Simulation summary

Within RPBE//rev-vdW-DF2, the surface step IrCl(CO)3* + AlCl2* → Ir(CO)3* + AlCl3* on the Al/Ir-terminated (110) face of IrAl (remark: this method puts whole depositions too far uphill) is found to have a reaction energy for separately adsorbed reactants and products of -0.76 eV. Within PBE0-D3(BJ), gaseous MnCp(CO)2(NH3) is found to have a shortest Mn-C distance, centre to ligand of 1.762 Å, a longest manganese-carbon distance from centre to ligand of 2.161 Å, a distance from the central Mn to the ligand N atom of 2.073 Å, a q_IAO of the central Mn of 0.60 e and a q(Mn) of the central atom from Bader analysis of 0.97 e. Phosphorus substituting for oxygen in corundum (Al2O3) (lowest-energy structure taken separately for each charge) was studied in DFT-HSE06 (remark: the supercell may bias an open shell's anisotropy; not checked against measurements), where its CTL (0/-1) referenced to the valence band edge, cell volume changed hydrostatically by -1.5% equals 4.477 eV, its CTL (0/-1) referenced to the valence band edge, cell volume changed hydrostatically by +1.5% equals 4.337 eV, its (0/-1) charge transition level above the VBM at -2% biaxial strain in the (001) plane equals 4.498 eV, its (0/-1) charge transition level above the VBM at +2% biaxial strain in the (001) plane equals 4.124 eV, its CTL (0/-1) from the valence band edge at -1% strain, [100] uniaxial loading, most favourable orientation equals 4.407 eV and its CTL (0/-1) from the valence band edge at +1% strain, [100] uniaxial loading, most favourable orientation equals 4.361 eV. RuF2(OH)2(H2O)2⁻ (aq) (doublet state, octahedral geometry) was studied in B3LYP-D4/C-PCM with 12 explicit outer waters, where its average first-shell Ru–F distance equals 2.019 Å, its mean Ru–OH bond distance equals 2.018 Å, its average Ru–O_w bond distance equals 2.112 Å, its number of hydrogen bonds donated to outer-sphere water molecules equals 4 and its total number of HBs accepted from the outer solvating waters equals 7. a pair of neutral He and Sr atoms in vacuum (lowest state found, referenced to the free atoms) was studied in scalar-relativistic Hartree-Fock (remark: not checked against measurements), where its interaction energy at a separation of 0.7 Å equals 79.73 eV, its interaction energy at a separation of 0.8 Å equals 53.09 eV, its interaction energy at a separation of 0.9 Å equals 36.85 eV, its interaction energy at a separation of 1 Å equals 26.19 eV, its interaction energy at a separation of 1.1 Å equals 18.75 eV and its interaction energy at a separation of 1.2 Å equals 13.41 eV. gaseous AlHFCl⁺ (doublet, cation of: chlorofluorohydridoaluminium) was studied in ωB97X-D3(BJ), where its energy of zero-point vibrations equals 0.228 eV. Within DFT-r2SCAN, an In atom (bonded to 5 O; to 6 O without the defect; 2.52 Å from the defect) at interstitial H (charge -1; as H on metal; nearest metals In at 2.0 Å, In at 2.0 Å, In at 2.5 Å, In at 3.0 Å and Zn at 3.1 Å) in amorphous InGaZnO_x (In/Ga/Zn molar ratio 10/1/1) (remark: such values missed their lab check, which had only other elements; a learned potential made the glass; usually not the lowest form at this charge) is found to have a ¹¹⁵In NMR quadrupolar coupling parameter C_Q of 268 MHz and an EFG asymmetry parameter η of 0.46. Within DFT-HSE06, silicon substituting for aluminum in wurtzite AlN (defect charge of +1) is found to have a smallest eigenvalue of the on-site force-constant matrix of Si of 30.6 eV/Å², a Si self-force constant in the principal direction of intermediate stiffness of 32.4 eV/Å² and a largest eigenvalue of the on-site force-constant matrix of Si of 32.4 eV/Å². Within LAK on r2SCAN geometries, an O atom (bonded to 3 In and 1 Ga; to 2 In and 1 Ga without the defect; 2.63 Å from the defect) at interstitial H (charge -1; as H on metal; nearest metals In at 1.8 Å, In at 1.8 Å, Ga at 2.7 Å, Ga at 3.1 Å and In at 3.2 Å) in amorphous InGaZnO4 (remark: such values missed their lab check; a learned potential made the glass; usually not the lowest form at this charge) is found to have a ¹⁷O NMR quadrupolar coupling parameter C_Q of -1.51 MHz. the reaction IrO(cod)* → IrO* + cod* on Ir(211) (cod: 1,5-cyclooctadiene) was studied in rev-vdW-DF2 (remark: this method missed its lab check), where its activation energy from the adsorbed reactant equals 0.93 eV. a pair of neutral Mg and Ga atoms in vacuum (lowest electronic state found, head-on collision, vs. center-of-mass energy) was studied in scalar-relativistic LDA (remark: not checked against measurements), where its apsis of the collision at 1000 eV equals 0.4499 Å and its apsis of the collision at 3000 eV equals 0.2978 Å. Within DFT-r2SCAN, gold substituting for aluminum in C16 CuAl2 (remark: not checked against measurements) is found to have an algebraically smallest eigenvalue of P_ij, the elastic dipole tensor (positive if the crystal expands) of -2.1 eV, a P_2, elastic dipole tensor eigenvalue with P_1 ≤ P_2 ≤ P_3 (positive for expansion) of 1.0 eV and a highest principal component of the elastic dipole tensor, P_max (positive for expansion of the host) of 3.6 eV. Within r2SCAN+rVV10, Fe-substituted polar orthorhombic HfO2 with Fe on 18.8% of cation sites and 4.69% of the O sites vacant to compensate it (0 GPa, one Hf26Fe6O61 quasirandom supercell, spatially uniform +P to −P switching, cross-plane oxygen motion through Pbcm) (remark: this method missed its lab check; an electronic state is unsure; real films switch at far lower fields) is found to have an intrinsic switching field from the maximum slope of the energy path, forward of 19.4 MV/cm and an intrinsic coercive field from max. dE/dP along the path, backward switching of 22.3 MV/cm. Within r2SCAN+rVV10//rev-vdW-DF2, CO2 adsorbed on Si-terminated ZrSi2(021) (axes c < a < b) (remark: the same calculation in rev-vdW-DF2 missed its lab check) is found to have an adsorption energy E_ads (negative = bound) of -0.80 eV and a ΔE_form with H2O, CH4 and H2 gases as the energy reference of 1.53 eV. Within DFT-r2SCAN, an In atom (bonded to 5 O; 3.54 Å from the defect) at an O vacancy (charge +2; the missing O was bonded to 4 In; nearest metals In at 2.3 Å, In at 2.3 Å, In at 2.5 Å, In at 3.0 Å and In at 3.2 Å) in amorphous InGaO_x (In/Ga = 3/1) (remark: such values missed their lab check, which had only other elements; a learned potential made the glass; includes a lasting rearrangement of the glass) is found to have a ¹¹⁵In NMR quadrupolar coupling parameter C_Q of 166 MHz and an EFG asymmetry parameter η of 0.80. Within r2SCAN+rVV10, a surface Cl atom (bonded to Zr of the adsorbate; 0.2 Å above the adsorbate-free surface's top heavy atom) beside reacted Zr(NMe2)4 (split into C6H18ClN3Zr (with Cl from the slab, with no bond to the surface) and C2H6N (on Si)) on Si(100)-(2×1), with one Cl on each dimer atom (coverage 0.85 per nm²) (remark: other products may be lower) is found to have a d(Cl–Zr_ads) of 2.54 Å.